We ran PBE on the (110) facet of L21 ScCu2In (film thickness 4.5 Å) and found that its average nearest-neighbor distance is 2.740 Å, its slab thickness between the outermost nuclei is 2.632 Å and its minimum atomic pair distance r_min is 2.691 Å.